First-principles data

* elementary step SiH2Cl* + * → SiH2* + Cl* on TaSi2(10-12) with Si termination: RPBE//rev-vdW-DF2 (remark: not checked against measurements) ΔEr (each adsorbed species calculated separately) -0.32 eV
* reaction MoOCl4* + H* → MoOCl3* + HCl* on the Mo(110) surface: r2SCAN+rVV10//rev-vdW-DF2 (remark: this method puts whole depositions too far uphill) ΔEr (each adsorbed species calculated separately) 1.57 eV
* reaction Ru(tmm)* → Ru(CH2C(CH)CH2)* + H* on Ru(0001), tmm: trimethylenemethane: r2SCAN+rVV10//rev-vdW-DF2 (remark: this method puts whole depositions too far uphill) ΔEr (each adsorbed species calculated separately) -0.40 eV
* clean TiN(100), reaction MoOF4 → MoOF3* + F*, 1.16 nm² cell: rev-vdW-DF2//r2SCAN+rVV10 (remark: not checked against measurements) reaction energy with the products still adsorbed, referenced to the separated reactants -4.56 eV